With DFT (PBEsol), we obtain for Na2InBC2 (space group P-6m2) (remark: doubtful) a density of 3.670 g/cm³, a mean distance to the nearest neighbour of 2.225 Å, a lattice constant a of 3.405 Å and a mean distance from the In site to its 3 nearest neighbours of 1.966 Å. With LDA (VWN), we obtain for TaPtS4 (space group P2/m) a density of states within about 0.2 eV of the Fermi level of 0.532 states/eV per atom. With revTPSS, we obtain for Sc3CoBC3 (space group Cm) (+1.5% uniaxial strain along [100]) a density of states within about 0.2 eV of the Fermi level of 0.397 states/eV per atom. With PET-OMAD-S (machine-learned potential), we obtain for W2MoSe9 (space group Cmmm) a shear modulus (Hill average) of 24.60 GPa and a Young's modulus (Hill average) of 65.06 GPa.